DFT results

GaMe3 adsorbed on α-cristobalite SiO2(101) with 4.9 F per nm², coverage 0.61 per nm², intact
functional: r²SCAN+rVV10
remark: not checked against measurements
adsorption energy (negative if bound): -0.46 eV